Computed values

Sr2ZrPbO6 (strontium zirconium lead oxide) (P4/mmm) by DFT (PBEsol) => CBM effective mass 0.23 mₑ
ordered Ge0.25Si0.75O2 (Cmmm), +1.6% isotropic strain within the (001) plane by DFT (PBE) => CBM effective mass 0.41 mₑ
ordered Cs0.5Rb0.5Br4 (Pc) by HSE06 hybrid DFT => theoretical E_gap 3.22 eV
GaN (gallium nitride) by DFT (PBEsol) => Debye temperature from elastic constants 615.8 K [lab value: Debye temperature = 600 K (298 K)]
GeSiN2O (Cc), +3% isotropic strain within the (010) plane by DFT (PBEsol) => longest Si–X distance (X = first-shell neighbor) 1.755 Å, out-of-plane strain ε⊥ for the (010) orientation -1.238 %
Si3Ge2Sn (Imm2), -2.4% strain applied along the [100] axis by DFT (PBE) => elastic strain energy 5.387 meV atom⁻¹, axial stress under uniaxial loading (tensile positive) -3.037 GPa
Sn4GeS3Te2 (Cm) by PET-MAD-S 1.6 (machine-learned potential) (remark: doubtful: it relaxed to a cell whose proportions differ from the given one's by over 8%) => mean atomic volume 27.7 Å^3/atom
Sn5STe4 (I4/mmm) by DFT (PBE) => formation energy from the elements -0.28 eV per atom
K3MnF6 (potassium manganese fluoride) (P-1) by r2SCAN meta-GGA => maximum site-projected spin moment 3.740 μ_B
In3P2As (Cc) by DFT (PBEsol) => a-axis lattice constant 7.278 Å, b-axis length 12.61 Å, lattice constant c 7.275 Å, D_calc 5.078 g/cm3, average nearest-neighbor distance 2.557 Å, angle β between the conventional lattice vectors a and c 109.4 deg
Ga2AlAs3 (Imm2), +2% biaxial strain in the (001) plane by DFT (PBEsol) => theoretical smallest direct gap 0.608 eV
AgVO3 (silver vanadium oxide) (Fd-3m), at the lattice parameters of AgSbO3 by r2SCAN meta-GGA => isotropic Poisson ratio (VRH) 0.406, polycrystalline longitudinal elastic wave velocity vl 4.801 km/s, vt (polycrystal) 1.910 km/s, Debye temperature from elastic constants 269.9 K
Li2PbSrH6 (P4/mmm) by PET-OMat-S (machine-learned potential) (remark: without LO-TO splitting) => ω_max(Γ) 1122 cm^-1
Co2Au2In3Al3 (Pm), -1.2% biaxial strain in the (001) plane by r2SCAN meta-GGA => theoretical E_gap 0.00 eV
NaLi2F3 (sodium lithium fluoride) (P2/m) by DFT (PBEsol) => wavenumber of the lowest-lying optical phonon at the Brillouin zone centre (negative if imaginary) -54.61 cm^-1
In2Al3P2As3 (R3m) by DFT (PBEsol) => mean atomic volume 23.9 Å^3/atom
B8 AlP by r2SCAN meta-GGA => B0 114 GPa [lab value: AlP (F-43m): bulk modulus = 95 GPa]
ordered CdS0.5Se0.5 (P-4m2), -2% strain applied along the [100] axis by DFT (PBE) (remark: without LO-TO splitting) => ω_max(Γ) 241 cm^-1
BiSbTe3 (R3m) by PET-OMAD-S+D3(BJ) (machine-learned potential) => wavenumber of the lowest-lying optical phonon at the Brillouin zone centre (negative if imaginary) 51.71 cm^-1
Li2NiO2 (lithium nickel oxide) (Immm) by rev-vdW-DF2 => GH 49.84 GPa, Young's modulus (Voigt–Reuss–Hill average) 128.0 GPa, isotropic Poisson ratio (VRH) 0.284, polycrystalline longitudinal elastic wave velocity vl 6.708 km/s, vt (polycrystal) 3.682 km/s
VZrS2Se2 (P-3m1), +3% isotropic strain within the (0001) plane by DFT (PBE) => D(E) averaged from about 0.2 eV below to about 0.2 eV above EF 0.524 states/eV per atom, spin polarisation in the vicinity of the Fermi level 77.82 %, maximum site-projected spin moment 1.424 μ_B
CrZn2Te3 (chromium zinc telluride) (Imm2) by MACE-MPA-0 (machine-learned potential) => formation energy from the elements -0.27 eV per atom
Pd6GeSi2 (P-62m) by r2SCAN meta-GGA => a-axis lattice constant 6.546 Å, lattice constant c 3.519 Å, D_calc 9.756 g/cm3, average nearest-neighbor distance 2.477 Å, minimum first-shell distance around Ge 2.509 Å, longest Ge–X distance (X = first-shell neighbor) 2.590 Å
ZrSiO4 (I41/amd), -0.75% strain applied along the [001] axis by PET-OMat-S (machine-learned potential) => elastic strain energy 0.690 meV atom⁻¹, axial stress under uniaxial loading (tensile positive) -2.648 GPa